DFT results

With r2SCAN, we obtain for SrCaGa3 (space group Cmcm, no. 63) a unscreened plasma energy of free electrons of 3.16 eV, a least unscreened plasma energy over polarisations of 2.15 eV, a lowest plasmon of 11.82 eV, a plasmonic quality −ε1/ε2 at 633 nm of 0.07, a sunlight absorbed by an opaque piece of 51 % and a daylight through a 10 nm film of 33 %.
With r2SCAN, we obtain for Sc2Pt2Ga3Si (space group Cm, no. 8) a unscreened plasma energy of free electrons of 3.65 eV, a least unscreened plasma energy over polarisations of 2.71 eV, a lowest plasmon of 16.61 eV, a sunlight absorbed by an opaque piece of 46 %, a daylight through a 10 nm film of 21 % and a width of hyperbolic range of 0.00 eV.
Calculations on LaZr4S8 (space group R-3m) with r2SCAN yield a unscreened plasma energy of free electrons of 3.09 eV, a least unscreened plasma energy over polarisations of 1.13 eV, a lowest plasmon of 1.53 eV, a width of clear window above plasmon of 0.75 eV, a sunlight absorbed by an opaque piece of 63 % and a daylight through a 10 nm film of 70 %.
Calculations on MgCuZn (space group Imma, no. 74) with r2SCAN yield a unscreened plasma energy of free electrons of 6.55 eV, a least unscreened plasma energy over polarisations of 6.28 eV, a lowest plasmon of 12.24 eV, a plasmonic quality −ε1/ε2 at 633 nm of 0.99, a sunlight absorbed by an opaque piece of 26 % and a daylight through a 10 nm film of 24 %.
Calculations on SrMg2RuGa (space group P4/mmm) with r2SCAN yield a unscreened plasma energy of free electrons of 4.02 eV, a least unscreened plasma energy over polarisations of 3.74 eV, a lowest plasmon of 11.52 eV, an interband onset of 0.38 eV, a sunlight absorbed by an opaque piece of 59 % and a daylight through a 10 nm film of 39 %.
With r2SCAN, we obtain for Nb4W5 (space group I4/mmm) a unscreened plasma energy of free electrons of 6.83 eV, a least unscreened plasma energy over polarisations of 6.48 eV, a lowest plasmon of 14.64 eV, a plasmonic quality −ε1/ε2 at 633 nm of 0.16, a sunlight absorbed by an opaque piece of 34 % and a daylight through a 10 nm film of 19 %.
Calculations on RhPt5Sn2 (space group Pbam) with r2SCAN yield a unscreened plasma energy of free electrons of 2.35 eV, a lowest plasmon of 22.48 eV, a sunlight absorbed by an opaque piece of 41 %, a daylight through a 10 nm film of 11 %, a width of hyperbolic range of 0.00 eV and a mean interband ε2 from 800 to 2500 nm of 24.
Calculations on Zr3Zn5 (space group Cmcm, no. 63) with r2SCAN yield a unscreened plasma energy of free electrons of 2.96 eV, a least unscreened plasma energy over polarisations of 2.78 eV, a lowest plasmon of 14.86 eV, a plasmonic quality −ε1/ε2 at 633 nm of 0.27, a sunlight absorbed by an opaque piece of 43 % and a daylight through a 10 nm film of 33 %.